Calculated properties

LDA run on Ag2 Ge1 Se8 Si1 Sn2 (space group C2) (remark: doubtful: it includes the strain energy of another functional's geometry) finished: E_mix (ref. AgSnSiSe4 and AgSnGeSe4, both I-4) = 0.103 meV per atom